## orthorhombic Ge₂IrNi₃ (No. 26)
LDA results
DOS within ~0.4 eV of E_F: 0.422 states/eV per atom